Simulation summary

Mg6S5Te [P3m1]
functional: DFT-PBE
volume: 24.7 Å³ per atom

Fe2IrCo [Cmmm]
functional: DFT-PBEsol
volume: 12.0 Å³ per atom